When the reactant complex of the gas-phase abstraction Rh(Me-amd)(CO)2 + CH3 → Rh(CH3NC(CH2)NCH3)(CO)2 + CH4 (doublet; Me-amd: N,N'-dimethylacetamidinate) is calculated with ωB97M-V//ωB97X-D3(BJ) (remark: not checked against measurements), the enthalpy at 298 K relative to the separated reactants is -6.2 kJ/mol.

We ran r2SCAN on HSE06 geometries on Sc on Hf's site next to a vacancy of O in HfO2 (Pca21) (charge +2, spin 1/2, on the O site with 3 Hf at a mean 2.10 Å, about C1 symmetry, nucleus: O with 3 Hf at 2.10 to 2.14 Å, 2.59 Å from the atom with the most spin) (remark: the electron may be partly the host's own) and found that its quadrupole coupling eQVzz/h of ¹⁷O is 1.17 MHz and its net spin on the atom (in its Voronoi cell) is 0.048 electrons.

When diffusion of the interstitial B along the (103)[010] symmetric tilt grain boundary in C11b MoSi2 is calculated with RPBE (remark: not checked against measurements), the segregation energy from the same defect in bulk MoSi2 (negative if bound) is -0.65 eV.

When the reactant complex of the gas-phase ligand exchange W(CH3)2F4 + Al(CH3)3 → W(CH3)3F3 + Al(CH3)2F (singlet) is calculated with PBE0-D3(BJ)//ωB97X-D3(BJ) (remark: not checked against measurements), the enthalpy at 298 K relative to the separated reactants is -51.3 kJ/mol.

When Nb on Si's site in HfSiO4 (I41/amd) is calculated with hybrid DFT (HSE06), the distance from the Nb atom to its nearest neighbour, O (charge -4) is 1.98 Å, the displacement of the Nb atom from the lattice site (charge -4) is 0.45 Å, the distance from the Nb atom to its nearest neighbour, O (charge -5) is 2.01 Å and the displacement of the Nb atom from the lattice site (charge -5) is 0.51 Å.

We ran r2SCAN on HSE06 geometries on a missing oxygen atom next to fluorine incorporated on the oxygen sublattice in A-type La2O3 (charge -1, spin 1, on the O site with 6 La at a mean 2.73 Å and the O site with 4 La at a mean 2.39 Å, about Cs symmetry, nucleus: La with 7 O at 2.32 to 2.75 Å, 6.62 Å from the atom with the most spin, mean of 2 alike) and found that its net spin on the atom (in its Voronoi cell) is 0.005 electrons.

When cleavage of the Ge-Ge linkage in the Ge cluster model GeH2(OH)-GeH3 by aqueous F⁻ together with NH4⁺ (3 further explicit waters, etchant at 1 mol/L, its parts already together, associative path) is calculated with r2SCAN-D4/SMD//B3LYP-D4 (remark: this method missed its lab check), the Gibbs energy of the reactant complex relative to the separated reactants (25 °C) is 19.7 kJ/mol, the Gibbs energy of the first intermediate relative to the separated reactants (adduct, 25 °C) is 32.9 kJ/mol, the Gibbs energy of the second transition state relative to the separated reactants (Ge-Ge breaks, 25 °C) is 117.6 kJ/mol, the Gibbs energy of the second intermediate relative to the separated reactants (with the bond broken and a new group on the center, 25 °C) is 108.3 kJ/mol, the Gibbs energy of the third transition state relative to the separated reactants (H transfer, 25 °C) is 109.1 kJ/mol and the Gibbs energy of the product complex relative to the separated reactants (25 °C) is 31.5 kJ/mol.

When a shorted capacitor of polar (Pca21) ZrO2 (001) between Au(111) electrodes (8 cation planes thick, fcc Au strained to fit the film, abrupt single-domain model, polarization counted from cubic fluorite) is calculated with RPBE on r2SCAN+rVV10 geometries (remark: the same calculation in r2SCAN+rVV10 missed its lab check; an electrode reconstructed; includes any change in the interface's bonding), the change in the electron barrier on polarization switching (pointing away from the electrode minus toward it) is -0.16 eV.

When an O atom (neighbours Zn at 1.95 Å (which has 4 O), Zn at 1.99 Å (4 O), In at 2.14 Å (5 O), In at 2.52 Å (6 O); 3.9 Å from the defect) at an O vacancy (charge +2; the missing O was bonded to 4 In; nearest metals In at 2.3 Å, In at 2.4 Å, In at 2.5 Å, In at 2.8 Å and Zn at 3.4 Å) in amorphous In-Zn-O with In:Zn = 2:1 is calculated with DFT (r2SCAN) (remark: such values missed their lab check; a learned potential made the glass; the sign means little, as η is near 1), the quadrupole coupling C_Q of ¹⁷O is 1.38 MHz and the field-gradient asymmetry η is 0.93.

We ran RPBE//rev-vdW-DF2 on the reaction Ru(PhEt)(chd)* → Ru(cyclo[CH2CHCHCHCHCH])(PhEt)* + H* on Ru(10-15) precovered with 5.9 NH per nm² (1.69 nm² cell, PhEt: ethylbenzene, chd: 1,3-cyclohexadiene) (remark: the barrier may be far too high, as the path may not begin at the reactant's lowest pose; the layer rearranges into a higher form than its reference, and a lower one may exist; the search may have missed a lower arrangement of the layer; the barrier may be too low, as DFT didn't follow the whole path) and found that its energy of the transition state relative to the gas-phase reactant is 1.50 eV.

When a Ga atom (bonded to 4 O; 2.46 Å from the defect) at interstitial H (charge -1; as a hydroxyl; nearest metals Ga at 2.5 Å, Zn at 2.5 Å, Zn at 2.5 Å, Zn at 2.6 Å and Ga at 2.7 Å) in amorphous Ga-Zn-O with Ga:Zn = 2:1 is calculated with LAK on r2SCAN geometries (remark: such values missed their lab check; a learned potential made the glass; metals trap two of the electrons; includes a lasting rearrangement of the glass; the sign means little, as η is near 1), the quadrupole coupling C_Q of ⁷¹Ga is -12.1 MHz.

When the indium–vacancy pair in diamond-cubic Ge (net spin 1 μB at charge 0 and 0 μB at charge -1) is calculated with HISS (remark: it has rearranged away from the named sites; the spin is unsure; such values missed their lab check), the vertical emission energy if radiative (electron capture at charge 0) is 0.77 eV, the vertical photoionization energy (electron release from charge -1) is 0.83 eV, the vertical emission energy if radiative (hole capture at charge -1) is 0.23 eV and the vertical photoionization energy (hole release from charge 0) is 0.29 eV.

When F-doped 2H-WSe2 (P63/mmc) with 1% of Se sites substituted (3.2×10²⁰ cm⁻³) (bulk layered crystal, periodic array of neutral dopants, at the undoped r2SCAN+rVV10 lattice, site symmetry m, no spin-orbit coupling) is calculated with r2SCAN on r2SCAN+rVV10 geometries (remark: not checked against measurements; another form is close in energy, and other methods may prefer it; one dopant per cell can't show mixed charge states), the number of free carriers per dopant in the host's bands is 0.00.

When an O atom (bonded to 2 In and 1 Ga; 2.90 Å from the defect) at an O vacancy (charge +2; the missing O was bonded to 1 In, 1 Ga and 2 Zn; nearest metals Zn at 1.9 Å, Ga at 2.0 Å, Zn at 2.4 Å, In at 2.5 Å and Ga at 3.2 Å) in InGaZnO4 with an amorphous structure is calculated with DFT (r2SCAN) (remark: such values missed their lab check; a learned potential made the glass), the quadrupole coupling C_Q of ¹⁷O is 6.02 MHz and the field-gradient asymmetry η is 0.35.

When the elementary step Ir(MeNC(Me)NMe)(CO)2* → Ir(CH3NC(CH3)NCH2)(CO)2* + H* on a CO-precovered (5.6 nm⁻²) Ir(111) slab (1.61 nm² cell, Me-amd: N,N'-dimethylacetamidinate) is calculated with RPBE//rev-vdW-DF2 (remark: the reactant is unbound in this method, so this means little), the activation barrier from the adsorbed reactant is 1.33 eV.

When the aqueous half-reaction [WOF4(H2O)]⁻ + H⁺ + e⁻ → [WF4(OH)(H2O)]⁻ is calculated with r2SCAN-D4/SMD//B3LYP-D4 with 12 explicit outer waters (remark: the method's mean absolute error on like measurements is 0.30 V), the standard reduction potential vs SHE is -0.93 V.